DFT results

* slab of Ge(111) whose top-layer atoms are each capped with one H, etch step (*Ge)SiF3 + HCl(g) → *GeH + SiClF3(g) (HCl breaking the last Si-Ge back bond), 1.25 nm² cell: rev-vdW-DF2//r2SCAN+rVV10 (remark: r2SCAN+rVV10 missed its lab check on barriers) activation energy E_a with respect to the adsorbed reactant state 1.43 eV, TS energy relative to isolated reactants 1.25 eV, backward barrier from the surface-bound products 1.87 eV, overall barrier height (greatest energy of any state above any preceding one, desorption steps included) 1.43 eV
* F-Si(100) surface (2×1, 1 F on each dimer atom), etch step Br2(g) → Br (on a further Si) + Br (on a further Si), with the surface's Si-Si parted (the first reaction of Br2 near the Si-Si back bond of (*Si)SiF3; once the site has reacted with 2 F2), 1.18 nm² cell: rev-vdW-DF2//r2SCAN+rVV10 (remark: r2SCAN+rVV10 missed its lab check on barriers; another bond may react more easily) activation energy E_a with respect to the adsorbed reactant state 0.42 eV, TS energy relative to isolated reactants 0.18 eV, back-reaction barrier 2.70 eV, overall activation barrier ΔE‡ (largest uphill difference between any state and a subsequent one) 0.42 eV
* β-Si₃N₄(0001) slab capped with 6.0 OH/nm² and 6.0 NH/nm², etch step (*N)2(*NH)SiF + HF(g) → (*N)(*NH)SiF2 + *NH (HF breaking the Si-N back bond (to *N), with a neighbouring group of the surface as the proton's relay), 1.50 nm² cell: RPBE//r2SCAN+rVV10 (remark: r2SCAN+rVV10 missed its lab check on barriers; a higher saddle may lie on the way; a lower path may exist; the surface is metastable, as it has a lower form) activation energy E_a with respect to the adsorbed reactant state 2.54 eV, TS energy relative to isolated reactants 2.24 eV, back-reaction barrier 1.34 eV
* amorphous SiO₂ surface with a coverage of 4.1 OH/nm², etch step (*O)3SiF + Cl2(g) → (*O)2SiClF + *OCl (Cl2 breaking the Si-O back bond), at the Si that starts bonded to F at 1.59, O at 1.60, O at 1.63 and O at 1.63 Å, whose 1.63 Å bond breaks, 1.45 nm² cell: rev-vdW-DF2//r2SCAN+rVV10 (remark: r2SCAN+rVV10 missed its lab check on barriers; a lower path may exist; a spin crossing wasn't calculated; its electronic state is in doubt; one patch of a glass that a learned potential made; one site of one small amorphous model; the reference surface relaxed to a lower form; the surface is metastable, as it has a lower form) activation energy E_a with respect to the adsorbed reactant state 2.99 eV, TS energy relative to isolated reactants 2.56 eV, back-reaction barrier 2.12 eV, overall activation barrier ΔE‡ (largest uphill difference between any state and a subsequent one) 2.99 eV
* amorphous GeO2, reaction Ge-O + CH3OH → Ge-OCH3 + H-O of one molecule with one Ge-O bond, at the bond with the lowest transition state found: r2SCAN+rVV10 (remark: barely checked against measurements; a learned potential made the glass; probably about 0.2 eV too low, to judge by coupled cluster on molecules; the attacked bond doesn't fully break) activation barrier ΔE‡ referenced to the molecule's most stable precursor state at the bond 0.55 eV
* hydroxylated bixbyite In2O3(111), with 3.4 bridging OH per nm², reaction O-SnMe(NMe2)2* + H2O → O-SnMe(NMe2)(OH)* + HNMe2 (co-reactant's ligand exchange; following O-H* + SnMe(NMe2)3 → O-SnMe(NMe2)2* + HNMe2; the grafted Sn is bonded to one O of the surface), 1.78 nm² cell: r2SCAN+rVV10 (remark: this method missed its lab check on barriers; the barrier may be largely the molecule's release from another site) energy barrier measured from the adsorbed state 0.52 eV, E_TS relative to separated reactants -0.40 eV, backward barrier from the adsorbed products 0.45 eV, overall kinetic barrier for reaction and desorption (largest cumulative climb between any state and a later one) 0.56 eV
* zinc-blende ZnS(110), with one H2S for each top Zn, a third of them split into SH and H, etch step *Zn + *SH + HCl(g) → *Zn-Cl + H2S(g) (HCl turning SH into H2S), 1.22 nm² cell: RPBE//r2SCAN+rVV10 (remark: not checked against measurements; the reference surface relaxed to a lower form) energy barrier from the adsorbed state 0.59 eV, transition state energy with respect to the separated reactants 0.59 eV, backward barrier from the adsorbed product state 0.06 eV
* bare Ag(111), reaction TiCl4 → TiCl3* + Cl* (dissociative adsorption), 1.15 nm² cell: r2SCAN+rVV10 (remark: this method missed its lab check on barriers; a structure isn't fully relaxed) energy barrier measured from the adsorbed state 0.40 eV, E_TS relative to separated reactants -0.49 eV, reverse barrier height E_b,rev 0.09 eV, E_a,overall (largest energy increase from any state to a later one) 0.40 eV
* chlorine-passivated Si₀.₅Ge₀.₅(100)-2×1 surface with a single Cl bonded to every dimer atom, etch step (*Ge)2SiCl2 + Cl2(g) → (*Ge)SiCl3 + *GeCl (Cl2 breaking the Si-Ge back bond; once the site has reacted with 1 Cl2), at the Si that starts bonded to Cl at 2.03, Cl at 2.09, Ge at 2.37 and Ge at 2.43 Å, whose 2.43 Å bond breaks, 1.22 nm² cell: HSE06-D3(BJ)//r2SCAN+rVV10 with a ωB97M-V cluster correction (remark: r2SCAN+rVV10 missed its lab check on barriers; a lower path may exist; includes the strain of a crowded layer; one random arrangement of the alloy) activation energy E_a with respect to the adsorbed reactant state 0.83 eV, TS energy relative to isolated reactants 0.60 eV, back-reaction barrier 2.87 eV, overall activation barrier ΔE‡ (largest uphill difference between any state and a subsequent one) 0.83 eV
* bare anatase TiO₂(001), etch step *TiCl2 + HCl(g) → *TiCl2-Cl + H (on 1 O) (HCl splitting its H-Cl bond; once the site has reacted with 2 HCl), 1.28 nm² cell: ωB97M-V//r2SCAN+rVV10 (remark: not checked against measurements; the reference surface relaxed to a lower form; the surface is metastable, as it has a lower form) energy barrier from the adsorbed state 0.18 eV, transition state energy with respect to the separated reactants -0.10 eV, transition-state energy relative to the final state, E_TS − E_FS 0.68 eV, E_a,overall (largest rise from any state to a later one) 0.18 eV
* bare amorphous Al2O3, etch step CH3Cl(g) → CH3 (on 1 O) + Cl (on 1 Al), with the surface's O-Al and O-Al formed, and O-Al parted (CH3Cl breaking its C-Cl bond), 1.11 nm² cell: RPBE//r2SCAN+rVV10 (remark: not checked against measurements; one patch of a glass that a learned potential made) activation energy E_a with respect to the adsorbed reactant state 0.93 eV, TS energy relative to isolated reactants 0.68 eV, back-reaction barrier 1.53 eV
* hydroxylated rutile-phase SnO₂(110) bearing 4.7 terminal and 4.7 bridging OH groups per nm², reaction O-H* + SnH4 → O-SnH3* + H2 (first ligand exchange), 1.29 nm² cell: HSE06-D3(BJ)//r2SCAN+rVV10 (remark: r2SCAN+rVV10 missed its lab check on barriers; sensitive to the slab's thickness) energy barrier measured from the adsorbed state 1.12 eV, E_TS relative to separated reactants 0.73 eV, backward barrier from the adsorbed products 0.99 eV, overall kinetic barrier for reaction and desorption (largest cumulative climb between any state and a later one) 1.12 eV
* bare Cu2O(111), reaction AlMe3 → AlMe2* + Me* (dissociative adsorption), 1.24 nm² cell: RPBE//r2SCAN+rVV10 (remark: r2SCAN+rVV10 missed its lab check on barriers; the reference surface relaxed to a lower form; the saddle covers only part of the step) reaction barrier with respect to the adsorbed initial state 0.41 eV, TS energy relative to isolated reactants -0.62 eV, energy barrier in the reverse direction 0.30 eV
* hydroxylated wurtzite ZnO(0001) with 5.6 bridging OH/nm², reaction OH* + AcOH → OAc* + H2O (surface group's replacement), 1.08 nm² cell: r2SCAN+rVV10 (remark: not checked against measurements; no saddle was found; the polar slab has an unscreened field; the product isn't quite the equation's) energy barrier measured from the start of the path 0.00 eV, overall kinetic barrier for reaction and desorption (largest cumulative climb between any state and a later one) 1.19 eV
* H-passivated InN(0001) (2×2) surface with N adatoms, reaction GeH4(g) + H* → GeH3* + H2(g) (exchange with a surface group; the molecule's H atom bonds to the surface group's H atom, and the rest of the molecule stays on the surface) at a surface N adatom, 1.30 nm² cell: RPBE//r2SCAN+rVV10 (remark: not checked against measurements) energy barrier measured from the adsorbed state 1.47 eV, E_TS relative to separated reactants 1.68 eV, reverse reaction barrier measured from an intermediate 2.06 eV, overall kinetic barrier for reaction and desorption (largest cumulative climb between any state and a later one) 1.68 eV
* (001) facet of SnF₄, ligand transfer F* + AlCl(CH3)2 → Cl* + AlF(CH3)2, which hands Cl to a top Sn atom (originally bonded to 6 F), 1.65 nm² cell: rev-vdW-DF2//r2SCAN+rVV10 (remark: r2SCAN+rVV10 missed its lab check on barriers; a higher saddle may lie on the way) energy barrier from the adsorbed state 0.34 eV, transition state energy with respect to the separated reactants -1.26 eV, backward barrier from the adsorbed product state 0.31 eV, overall barrier height with desorption, max(E_j − E_i) for state j after state i 1.02 eV